Computed values

compound; space group; case; theory; remark; result
CsKBrI; R3m; uniaxial strain ε = +2% along [0001]; DFT-r2SCAN; -; "lowest optical phonon at the zone centre (negative if imaginary) 52.32 cm⁻¹; mean electronic relative permittivity 2.591; long-wavelength refractive index (mean over directions) 1.610; birefringence (extraordinary less ordinary index) 0.010"
lithium zinc phosphate (LiZnPO₄); I4̄; uniaxial strain ε = -1% along [100]; DFT-HSE06; -; calculated band gap 6.24 eV
Hf₂TiRu₃Fe₃Sn₃; Imm2; in the unit cell of Hf₂TiRu₃Fe₃Ge₃; DFT-r2SCAN; -; "mean distance to the nearest neighbour 2.588 Å; mean distance from the Sn site to its first shell of neighbours 2.748 Å"
Ta4MoPd; P4/mmm; -; DFT-r2SCAN; -; formation energy -0.13 eV per atom
CuAgCdSiS₂Te₂; C2; -; HISS+SOC; -; "hole mass (harmonic mean over directions) 0.449 m_e; highest zone-centre vibration of the computed cell 485.2 cm⁻¹; energy of mixing from Cu2CdSiS2Te2 and Ag2CdSiS2Te2 in the Fmm2 structure 1.287 meV/atom"
Hf4N; Pm-3m; -; DFT-r2SCAN; without LO-TO splitting; highest zone-center phonon 480 cm⁻¹
Ti₂InAlC; P4/mmm; in the unit cell of Sc₂InAlC; DFT-HSE06; -; calculated band gap 0.00 eV
HgZn₃S₃Se; R3m; -; DFT (LDA); -; formation energy -0.66 eV per atom